{"compound": "B-doped SiGe (F-43m, 6.25% of Si sites substituted, 1.5×10²¹ cm⁻³)", "system": "ordered alloy, periodic array of neutral dopants, at the undoped r2SCAN lattice", "method": "r2SCAN meta-GGA", "remark": "not checked against measurements", "average relative change in lattice parameter for an unconstrained cell [%]": -0.823, "ratio of linear lattice strain to dopant concentration, ε/N [Å³]": -5.62, "calculated bandgap shift caused solely by the dopants' lattice strain [eV]": -0.038}
{"compound": "initially bare Ru(0001), after adsorbing 23.8 H per nm²", "system": "0.76 nm² cell", "method": "r2SCAN+rVV10", "remark": "from a provisional projection", "average ICOHP(H–Ru) (added H at fcc site, bound to 3 Ru) [eV]": -1.61, "average ICOBI-derived bond order between an added H atom in an fcc hollow and its 3 bonded Ru neighbors": 0.23}
{"compound": "Cu", "space_group": "Fm-3m", "system": "interstitial N, most stable site, N next to 6 Cu, N taken from N2 gas", "method": "RPBE on rescaled r2SCAN geometries", "remark": "the same calculation in r2SCAN missed its lab check on heats of solution", "solution energy without ZPE correction [eV]": 2.36, "energy of dissolution (r2SCAN ZPVE included) [eV]": 2.38}
{"compound": "clean tungsten (110) surface", "system": "isopropoxodimethylaluminium adsorbed on a full inhibitor layer of aniline (bound by aniline → C6H6N* + ½ H2; 2.0 per nm²), 1.48 nm² cell", "method": "rev-vdW-DF2//r2SCAN+rVV10", "remark": "not checked against measurements", "energy change on adsorption of the intact molecule (negative if bound) [eV]": -1.40}
{"compound": "H2 on O/Mo(321) at an O precoverage of 10.8 atoms/nm²", "system": "1.11 nm² cell", "method": "rev-vdW-DF2", "q_ads (Bader) [e]": 0.00, "adsorption-induced work function shift Δφ [eV]": -0.18, "harmonic ν_max of the adsorbate [1/cm]": 4226}
{"compound": "polar orthorhombic HfO2 (space group 29) with cation-site Sr at 9.38% and compensating O vacancies on 4.69% of the O sublattice", "system": "stress-free, one quasi-random Hf29Sr3O61 cell, single domain, axis 1 the long one and 3 along the polarization as counted from fluorite", "method": "HSE06 hybrid DFT", "remark": "not checked against measurements; the polar phase is strongly distorted; functionals disagree widely", "piezoelectric strain coefficient d33,f of a laterally clamped film, along c [pm/V]": -60.09}
{"compound": "the gas-phase dissociative ionization e⁻ + SiH3(NHtBu) → SiH2(NHtBu) + H⁺ + 2 e⁻", "method": "B2GP-PLYP-D3(BJ)//ωB97X-D3(BJ)", "remark": "not checked against measurements", "thermodynamic energy threshold E_thr at 0 K [eV]": 17.31}
{"compound": "a-SiO2 with a surface OH coverage of 4.1 per nm²", "system": "reaction O-H* + Ta(NMe2)5 → O-Ta(NMe2)4* + HNMe2 (Ta(NMe2)5 = pentakis(dimethylamido)tantalum) at a full inhibitor layer of (dimethylamino)trimethylsilane (bound by SiMe3(NMe2) + H* → SiC3H9* + C2H7N; 2.8 per nm²), 1.45 nm² cell", "method": "r2SCAN+rVV10", "remark": "not checked against measurements; one patch of a glass that a learned potential made; the slab has a lower form", "adsorbed-product state energy with respect to the isolated reactants [eV]": 2.39, "reaction energy including product desorption, relative to the separated reactants [eV]": 1.51}
{"compound": "bcc Mo(110) metal-to-metal contact with an interfacial layer of melt-quenched MoO2, ca. 14 Å thick", "system": "the lowest in energy of 3 small samples, listed from the bottom up, close-packed rows parallel", "method": "r2SCAN + Landauer transport", "remark": "this method missed its lab check on sharp joins of pure metals; a learned potential made the glass", "specific resistance for spin-up electrons [fΩ m²]": 81.2, "specific resistance for spin-down electrons [fΩ m²]": 183}
{"compound": "a-Al2O3 with a surface OH coverage of 7.2 per nm²", "system": "reaction OH* + EtOH → OEt* + H2O (EtOH = ethanol), 1.11 nm² cell", "method": "ωB97M-V//r2SCAN+rVV10", "remark": "not checked against measurements; one patch of a glass that a learned potential made; the slab has a lower form", "adsorbed-product state energy with respect to the isolated reactants [eV]": -0.58, "reaction energy including product desorption, relative to the separated reactants [eV]": -0.08, "E_des of the gaseous product [eV]": 0.49}
{"compound": "gas-phase silylation Ru(dmpd)2 + SiH4 → Ru(SiH3)(dmpd) + Hdmpd", "system": "Hdmpd: 2,4-dimethyl-1,3-pentadiene, dmpd: 2,4-dimethylpentadienyl", "method": "PBE0-D3(BJ)//ωB97X-D3(BJ)", "remark": "not checked against measurements; the saddle lies below the separated products; part of the path wasn't followed, so the barrier may be higher", "activation enthalpy ΔH‡ at 298 K for the singlet pathway from isolated reactants [kJ mol⁻¹]": 45.9}
{"compound": "reaction of H3O⁺(aq) with the GaAs model cluster Ga(OH)2(H2O)-AsH2 that hydrolyzes the Ga–As bond", "system": "6 further explicit waters, etchant at 1 mol/L, hydrolysis", "method": "ωB97M-V/C-PCM//B3LYP-D4", "remark": "this method missed its lab check; the metal has fewer neighbors than in many solids, so may react far more easily than its film; the metal may hold too few waters; ωB97M-V's barriers on metals are below measured ones", "Gibbs free energy barrier at 25 °C (largest rise from the reactants or any preceding minimum) [kJ mol⁻¹]": 100.3, "decadic logarithm of the Eyring–Polanyi rate per bond in s⁻¹ at 25 °C with etchant at 1 mol dm⁻³": -4.8}
{"compound": "monoclinic hafnium(IV) oxide", "space_group": "P21/c", "system": "nitrogen–silicon defect pair (NO–SiHf), charge +3, at a 3-fold site of O, C1 symmetry, local vibrational mode: the only one", "method": "r2SCAN meta-GGA", "remark": "its lab check passed, but had no case like this", "harmonic wavenumber shift Δν for ¹⁵N-for-¹⁴N substitution at the defect's nitrogen atom [1/cm]": -19.5, "²⁸Si→³⁰Si isotope shift of the harmonic frequency for the defect's Si atom [1/cm]": -1.2, "change in harmonic vibrational frequency on ¹⁸O labelling of one ¹⁶O lying 1.42 Å from the N of the defect [1/cm]": -14.4}
{"compound": "a Ge dangling bond (backed by two Ge and one O) with P in place of the Ge near the interface of HfO2 on Ge(001)", "system": "0.3 Å into the Ge from interface 2, the lower (001) face of Ge against HfO2", "method": "HSE06 hybrid DFT", "remark": "one site in one model; one charge is only metastable; includes a wider rearrangement of the stack; this method missed its lab check", "(0/-2) charge transition level above the Ge VBM [eV]": 0.73}
{"compound": "CH3CHCH2(ads) on CO-precovered Rh(111) with a CO areal density of 9.9 × 10^14 cm⁻²", "system": "1.01 nm² cell", "method": "rev-vdW-DF2", "remark": "this method missed its lab check on clean surfaces", "energy of adsorption (negative = exothermic) [eV]": -0.43, "ΔE_ads relative to the clean surface (positive = weaker adsorption) [eV]": 0.84}
{"compound": "3R-moly disulfide", "space_group": "R3m", "system": "substitutional nitrogen impurity at the sulfur site (NS), on the 3a site with 3 Mo neighbours at a mean 2.40 Å", "method": "r2SCAN+rVV10 with HSE06 band edges", "remark": "may be too deep; only probably shallow; this method missed its lab check", "E(-/0) - E_VBM [eV]": 0.15, "E_CBM - E(-/0) [eV]": 1.27}
{"compound": "vacancy of In beside a vacancy of Se in free-standing monolayer InSe", "method": "r2SCAN+rVV10 + spin-orbit coupling", "remark": "such values missed their lab check", "E(-/0) - E_VBM [eV]": 1.01, "E_CBM - E(-/0) [eV]": 1.04, "ε(0/-1) − E_vac [eV]": -5.23}
{"compound": "Ti2N (dititanium nitride)", "space_group": "P42/mnm", "system": "Ge solute, rich limits set by the pure elements or spontaneous vacancies, ignoring other compounds", "method": "optB86b-vdW on r2SCAN geometries", "remark": "the same calculation in r2SCAN missed its lab check; this route is in doubt", "equilibrium activation energy for diffusion by the Ti vacancy mechanism, relative to its most stable site (Ti-rich limit) [eV]": 7.11, "activation energy for Ti-vacancy-mediated diffusion at equilibrium under N-rich conditions, referenced to the most stable site [eV]": 3.17}
{"compound": "CH2CHCCH adsorbed on Mo/Si-terminated tetragonal MoSi2(110)", "method": "optB88-vdW//rev-vdW-DF2", "remark": "the same calculation in rev-vdW-DF2 missed its lab check on binding energies", "harmonic free energy of adsorption at 10 Pa and 200 °C [eV]": -1.70, "harmonic free energy of adsorption at 10 Pa and 300 °C [eV]": -1.39, "harmonic free energy of adsorption at 10 Pa and 400 °C [eV]": -1.07}
{"compound": "slab model of the orthorhombic Pca21 Hf0.5Zr0.5O2 (101) surface (free-standing, 5 cation layers)", "system": "polar axis c, Hf and Zr in alternate planes, bare", "method": "LDA on r2SCAN+rVV10 geometries", "remark": "not checked against measurements", "E(parent bulk) − E(monoclinic P21/c bulk) [meV per cation]": 43.3}
{"compound": "the gas-phase dissociation RuMeF2 → RuF2 + CH3", "method": "r2SCAN-D4//ωB97X-D3(BJ)", "remark": "not checked against measurements", "BDE at 0 K [eV]": 2.06}
{"compound": "InP (indium monophosphide)", "space_group": "F-43m", "system": "Na interstitial at the (111) CTB, a rotation twin, charge +1, relative to its lowest site in the bulk on the polar fault's lower-energy side", "method": "r2SCAN (VASP)", "remark": "not checked against measurements; uncertain by about 0.005 eV from the potential step across the fault", "segregation energy at a site with 3 phosphorus and 3 indium neighbours, 0.0 Å from the fault centre [eV]": -0.270, "defect site energy at a distance of 3.0 Å from the central plane of the fault in the anion-face direction (coordination: 4 P) [eV]": 0.005, "relative defect energy ΔE at a site with 4 indium and 6 phosphorus neighbours, 3.0 Å from the fault mid-plane on the cation-face side [eV]": 0.152, "relative defect energy ΔE at a site neighbouring 4 P, 3.9 Å from the fault mid-plane on the cation-face side [eV]": -0.002, "E_site (3.9 Å from the fault midplane toward the anion face, neighbors: 4 In + 6 P) [eV]": 0.166, "relative defect energy ΔE at a site with 4 indium and 6 phosphorus neighbours, 6.4 Å from the fault mid-plane on the cation-face side [eV]": 0.160}
{"compound": "vapor-phase abstraction reaction of SiH2I2 with hydrogen atoms producing SiH2I and HI", "method": "ωB97M-V//ωB97X-D3(BJ)", "enthalpy change of the reaction at 298 K [kJ mol⁻¹]": 8.4, "Δ_rG(100 °C, 1 bar) [kJ mol⁻¹]": -10.1, "Δ_rG(200 °C, 1 bar) [kJ mol⁻¹]": -15.0, "Δ_rG(300 °C, 1 bar) [kJ mol⁻¹]": -19.7, "Δ_rG(400 °C, 1 bar) [kJ mol⁻¹]": -24.2}
{"compound": "Zn + Br dissociation channel of the isolated ZnBr molecule", "method": "r2SCAN-D4//ωB97X-D3(BJ)", "remark": "not checked against measurements", "BDE at 0 K [eV]": 1.88}